First-principles data

r²SCAN run on D022 Ni3Ta, -1.2% biaxial strain in the (001) plane finished: D(E) averaged from about 0.2 eV below to about 0.2 eV above E_F = 0.361 states/eV per atom, average Fermi velocity = 4.547 10⁵ m/s, strain energy per atom = 4.215 meV atom⁻¹, average in-plane stress (tensile positive) = -4.788 GPa
r2SCAN+rVV10 run on tetragonal Al7CuLa2 in No. 99 (remark: doubtful: the average over energy may be far from the value at the Fermi level itself, and can even change the other way) finished: D(E) averaged from about 0.2 eV below to about 0.2 eV above E_F = 0.358 states/eV per atom
r²SCAN run on monoclinic ZrSnS2Te2 in No. 8 (remark: doubtful: it includes the strain energy of another functional's geometry) finished: E_f = -0.83 eV atom⁻¹
B3LYP run on monoclinic Pb3Sr2GeSb3As in No. 8 (remark: doubtful) finished: calculated energy band gap = 0.51 eV